First-principles data

Formula	Symmetry	Case	Theory	Result
SiCN2	Pmn21	ε_biax = +3% in the (001) plane	r2SCAN meta-GGA	energy relative to the unstrained structure 21.40 meV per atom; ⟨σ∥⟩ (tension positive) 12.62 GPa
ordered ZnS0.75Se0.25	I4/mmm	-	DFT-LDA	DOS near EF (about ±0.2 eV) 0.299 states/eV per atom